- MnNi5 (Fmmm), Cr substituting for Mn (site 1 of 2), 1 in 8: PBEsol (remark: doubtful: it relaxed to a cell whose proportions differ from the given one's by over 8%) electronic DOS in a window of about ±0.4 eV centered on the Fermi energy 1.396 states/eV per atom, DOS spin polarization near EF -38.53 %, total magnetic moment per cell 16.56 Bohr magnetons, largest atomic spin magnetic moment 2.711 Bohr magnetons
- YSc2O4 (Cmcm), neutral native O interstitial (O_i), 42 atoms per supercell: HSEsol electronic DOS in a window of about ±0.4 eV centered on the Fermi energy 0.095 states/eV per atom
- NbCoAl (I4mm), substitutional vanadium impurity at the Nb site, on 1 of 9 sublattice sites: HSE06 electronic DOS in a window of about ±0.4 eV centered on the Fermi energy 0.338 states/eV per atom, DOS spin polarization near EF -6.98 %, total magnetic moment per cell 16.1 Bohr magnetons, largest atomic spin magnetic moment 1.726 Bohr magnetons
- Hf2Zr5NbN8 (P2/m), Pb substituting for Hf, 1 in 4: r2SCAN electronic DOS in a window of about ±0.4 eV centered on the Fermi energy 0.296 states/eV per atom
- YbCdGe (P31m), neutral Cd-on-Ge antisite (next to 6 Cd and 3 Yb), 27-atom cell: r2SCAN electronic DOS in a window of about ±0.4 eV centered on the Fermi energy 0.213 states/eV per atom
- AgGa2Se4 (P-42m), neutral interstitial O atom (O_i), 28 atoms per supercell: r2SCAN electronic DOS in a window of about ±0.4 eV centered on the Fermi energy 0.300 states/eV per atom
- ZrTiSe4 (P2/m), substitutional Bi impurity at the Ti site (BiTi), on 1 of 4 sublattice sites: rVV10 electronic DOS in a window of about ±0.4 eV centered on the Fermi energy 0.287 states/eV per atom
- La2PtNi4Sb3 (C222), Sn substituting for Sb (5-fold site), 1 in 9: PBEsol electronic DOS in a window of about ±0.4 eV centered on the Fermi energy 0.719 states/eV per atom
- In7AsSb6 (Cm), substitutional Sn impurity at the In site (SnIn) (site 7 of 7), on 1 of 21 sublattice sites: LDA electronic DOS in a window of about ±0.4 eV centered on the Fermi energy 0.111 states/eV per atom
- NbV2Ga2 (C2/m), neutral Nb vacancy (Vac_Nb), 30 atoms per supercell: r2SCAN+D3(BJ) electronic DOS in a window of about ±0.4 eV centered on the Fermi energy 0.674 states/eV per atom
- La2SbTe3 (P4/nmm), neutral Sb-on-Te antisite (site 2 of 3), 24-atom cell: r2SCAN electronic DOS in a window of about ±0.4 eV centered on the Fermi energy 0.306 states/eV per atom
- Sr2ScIr4Ge3 (P-4m2), Sb substituting for Ge (4-fold site), 1 in 12: HSE06 electronic DOS in a window of about ±0.4 eV centered on the Fermi energy 0.255 states/eV per atom
- FeBiO4 (I4_1md), neutral antisite Bi on the Fe sublattice (BiFe), 36 atoms per supercell: r2SCAN (remark: doubtful: the cells may be in different spin or electronic states, so their differences needn't come from the stated change) electronic DOS in a window of about ±0.4 eV centered on the Fermi energy 0.182 states/eV per atom, DOS spin polarization near EF -9.57 %, total magnetic moment per cell 15.86 Bohr magnetons, largest atomic spin magnetic moment 3.818 Bohr magnetons
- Zr2Ni2Au (P4/mbm): HSE06 electronic DOS in a window of about ±0.4 eV centered on the Fermi energy 0.457 states/eV per atom
- Ag3O4 (P21/c): LDA electronic DOS in a window of about ±0.4 eV centered on the Fermi energy 0.431 states/eV per atom
- HfMoN (P3m1), neutral N vacancy (VN), 27 atoms per supercell: PBEsol electronic DOS in a window of about ±0.4 eV centered on the Fermi energy 0.430 states/eV per atom